Computed values

With rev-vdW-DF2//r²SCAN+rVV10, we obtain for the reaction SiH3CH3(g) → SiH2CH3* + H* (dissociative adsorption) at the two atoms of one dimer (bare Si and bare Si) on clean Si(001)-(2×1) under +1.5% biaxial strain (2.44 nm² cell) (remark: not checked against measurements) an E_ads before reaction (negative = bound) of -0.52 eV and a reaction energy relative to the separated reactants of -2.15 eV.

Calculations on the reaction O-SiH2(NEt2)* + H → O-SiH(NEt2)* + H2 (hydrogen abstraction by a radical; following O-H* + SiH2(NEt2)2 → O-SiH2(NEt2)* + HNEt2; the grafted Si is bonded to one O of the surface) on α-cristobalite SiO2(101) surface with a single-silanol density of 4.9 nm⁻² (1.63 nm² cell) with rev-vdW-DF2//r²SCAN+rVV10 (remark: not checked against measurements) yield an E_ads before reaction (negative = bound) of -0.06 eV, an overall reaction energy, from separated reactants to separated products of -0.75 eV, a reaction energy from separated reactants to adsorbed products, before desorption of -0.80 eV and a ΔE_des of the gaseous product of 0.05 eV.